Simulation summary

[PBE+D3(BJ)] ordered WS1.25Te0.75 [Pm, no. 6], 3 GPa: CBM effective mass = 0.43 m0